tetragonal Mn1 Mo1 O8 Pa2 (space group I-4m2) was studied in r2SCAN+U, where its ab-plane hole mass equals 1.0 m0 and its c-axis hole effective mass equals 6.2 m0.